Simulation summary

Al substituting for Si at the (011) twin boundary in C54 TiSi2, substituting for Si 2.0 Å from the boundary plane, one solute atom per 1.13 nm², with a the shortest axis and c the longest; r2SCAN (remark: not checked against measurements); segregation energy from a substitutional site in bulk TiSi2 (negative if bound) 0.01 eV
P substituting for Ti at the coincidence interface of C54 TiSi2(001) with Si-terminated 3C-SiC(111), substituting for Ti 0.9 Å from the interface plane, one solute atom per 0.59 nm², matched at 3:7 surface cells, rotated by 10.7°, SiC strained by 1.6% and 1%, with a the shortest axis and c the longest; r2SCAN (remark: not checked against measurements; an idealized interface, with no sites tried inside the SiC; the two sides sheared, so it depends on the coverage; the solute relaxes over 1 Å off that site); segregation energy from a substitutional site in bulk TiSi2 (negative if bound) -2.46 eV